RuNiCo$_{2}$Si$_{8}$ (Pmm2, no. 25)
functional: MACE-MPA-0 (machine-learned potential)
formation energy: -0.4 eV/atom

MoTiTa$_{2}$S$_{8}$ (Pmm2, no. 25)
functional: rev-vdW-DF2
formation energy: -1.1 eV/atom

ReTiGe (P$\bar{6}$2m, no. 189)
functional: LDA
remark: doubtful: it includes the strain energy of another functional's geometry
formation energy: -0.5 eV/atom

Cd6S3Se2Te (P4/mmm)
functional: PBE
formation energy: -0.4 eV/atom